Calculated properties

rev-vdW-DF2 run on elementary step Al(CH3)3* → Al(CH3)2* + CH3* on Mo(321) at an Cl precoverage of 7.2 nm⁻², simulation cell of 1.11 nm² in the surface plane (remark: this method missed its lab check on clean surfaces' barriers; the layer rearranges into a higher form than its reference, and a lower one may exist) finished: saddle-point energy with respect to the gaseous reactant = -0.53 eV